Compound & Space group & Theory & Result \\
\hline
NdNi2In & Pmma, orthorhombic & r2SCAN meta-GGA & number of 5d electrons per neodymium atom in filled states 2.4; barycentre of the filled part of the Nd 5d band referenced to the Fermi energy -2.43 eV; number of 3d electrons per nickel atom in filled states 8.9; barycentre of the filled part of the Ni 3d band referenced to the Fermi energy -1.79 eV; number of 5s electrons per indium atom in filled states 1.2; barycentre of the filled part of the In 5s band referenced to the Fermi energy -6.01 eV \\
Sc4In & I4/m, tetragonal & r2SCAN meta-GGA & number of 3d electrons per scandium atom in filled states 1.8; barycentre of the filled part of the Sc 3d band referenced to the Fermi energy -0.96 eV; number of 5s electrons per indium atom in filled states 1.3; barycentre of the filled part of the In 5s band referenced to the Fermi energy -5.87 eV; number of 5p electrons per indium atom in filled states 2.9; barycentre of the filled part of the In 5p band referenced to the Fermi energy -2.00 eV \\
Cs3KAu2H6 & P-3m1, trigonal & r2SCAN+rVV10 & number of 5p electrons per cesium atom in filled states 6.0; centroid of the occupied Cs 5p PDOS (E_VBM = 0) -8.75 eV; number of 3p electrons per potassium atom in filled states 6.0; centroid of the occupied K 3p PDOS (E_VBM = 0) -14.20 eV; number of 5d electrons per gold atom in filled states 9.8; centroid of the occupied Au 5d PDOS (E_VBM = 0) -3.31 eV \\
Ac2In(SH)S4 & Cmc21 & r2SCAN meta-GGA & number of 1s electrons per hydrogen atom in filled states 0.5; centroid of the occupied H 1s PDOS (E_VBM = 0) -5.21 eV; number of 3p electrons per sulfur atom in filled states 4.6; centroid of the occupied S 3p PDOS (E_VBM = 0) -1.93 eV \\
Mn4RhS8 & C2/m & r2SCAN meta-GGA & number of 3d electrons per manganese atom in filled states 5.3; barycentre of the filled part of the Mn 3d band referenced to the Fermi energy -3.57 eV; number of 4d electrons per rhodium atom in filled states 7.8; barycentre of the filled part of the Rh 4d band referenced to the Fermi energy -3.15 eV; number of 3p electrons per sulfur atom in filled states 4.6; barycentre of the filled part of the S 3p band referenced to the Fermi energy -3.76 eV \\
Cu3In3SiSe8 & P-4, tetragonal & r2SCAN+rVV10 & number of 4p electrons per selenium atom in filled states 4.6; centroid of the occupied Se 4p PDOS (E_VBM = 0) -3.47 eV \\
YbRu & Pm-3m, cubic & r2SCAN meta-GGA & number of 5d electrons per ytterbium atom in filled states 2.0; barycentre of the filled part of the Yb 5d band referenced to the Fermi energy -2.05 eV; number of 4f electrons per ytterbium atom in filled states 13.3; barycentre of the filled part of the Yb 4f band referenced to the Fermi energy -1.44 eV; number of 4d electrons per ruthenium atom in filled states 7.5; barycentre of the filled part of the Ru 4d band referenced to the Fermi energy -1.58 eV \\
C10H18N8O14U & P-1, triclinic & r2SCAN+rVV10 & number of 6d electrons per uranium atom in filled states 1.7; centroid of the occupied U 6d PDOS (E_VBM = 0) -4.04 eV; number of 5f electrons per uranium atom in filled states 2.6; centroid of the occupied U 5f PDOS (E_VBM = 0) -2.02 eV; number of 2p electrons per carbon atom in filled states 2.9; centroid of the occupied C 2p PDOS (E_VBM = 0) -4.79 eV \\
MoPt6Ag & P4/mmm, tetragonal & r2SCAN meta-GGA & number of 4d electrons per molybdenum atom in filled states 5.0; barycentre of the filled part of the Mo 4d band referenced to the Fermi energy -3.65 eV; number of 5d electrons per platinum atom in filled states 8.9; barycentre of the filled part of the Pt 5d band referenced to the Fermi energy -3.56 eV; number of 4d electrons per silver atom in filled states 9.8; barycentre of the filled part of the Ag 4d band referenced to the Fermi energy -4.35 eV \\
La2Rh2Ir5 & R-3m, rhombohedral & r2SCAN meta-GGA & number of 5d electrons per lanthanum atom in filled states 2.2; barycentre of the filled part of the La 5d band referenced to the Fermi energy -2.88 eV; number of 4f electrons per lanthanum atom in filled states 0.2; barycentre of the filled part of the La 4f band referenced to the Fermi energy -1.86 eV; number of 4d electrons per rhodium atom in filled states 8.2; barycentre of the filled part of the Rh 4d band referenced to the Fermi energy -2.53 eV \\
C2H6O2N4 & P21/c & r2SCAN+rVV10 & number of 2p electrons per nitrogen atom in filled states 3.7; centroid of the occupied N 2p PDOS (E_VBM = 0) -5.44 eV \\
C12H28Br12Cu6N4Pb & R-3, rhombohedral & r2SCAN+rVV10 & number of 2p electrons per nitrogen atom in filled states 2.7; centroid of the occupied N 2p PDOS (E_VBM = 0) -8.67 eV; number of 1s electrons per hydrogen atom in filled states 0.6; centroid of the occupied H 1s PDOS (E_VBM = 0) -7.24 eV; number of 6s electrons per lead atom in filled states 2.0; centroid of the occupied Pb 6s PDOS (E_VBM = 0) -7.49 eV \\
Pd8Cu2Te & C2/m, monoclinic & r2SCAN meta-GGA & number of 5p electrons per tellurium atom in filled states 3.8; barycentre of the filled part of the Te 5p band referenced to the Fermi energy -5.52 eV \\
Tl4PbSe3 & I4/mcm & r2SCAN+rVV10 & number of 4p electrons per selenium atom in filled states 4.5; centroid of the occupied Se 4p PDOS (E_VBM = 0) -2.35 eV \\
EuMnH5 & Pnma, orthorhombic & r2SCAN meta-GGA & number of 1s electrons per hydrogen atom in filled states 1.1; barycentre of the filled part of the H 1s band referenced to the Fermi energy -5.29 eV \\
Y2CuAl & Amm2 & r2SCAN meta-GGA & number of 4d electrons per yttrium atom in filled states 2.0; barycentre of the filled part of the Y 4d band referenced to the Fermi energy -1.52 eV; number of 3d electrons per copper atom in filled states 9.7; barycentre of the filled part of the Cu 3d band referenced to the Fermi energy -3.09 eV; number of 3p electrons per aluminum atom in filled states 2.6; barycentre of the filled part of the Al 3p band referenced to the Fermi energy -1.78 eV \\